DFT results

Q: What does RPBE give for Ti at the Ni position (TiNi) in NiAl (Pm-3m) (remark: it's magnetic in only some functionals)?
A: The m_loc(Ti defect), sign relative to the total moment of the cell is 0.00 μB.

Q: What does DFT-PBEsol give for Ti at the Ir position (TiIr) in IrAl (Pm-3m)?
A: The m_loc(Ti defect), sign relative to the total moment of the cell is 1.23 μB.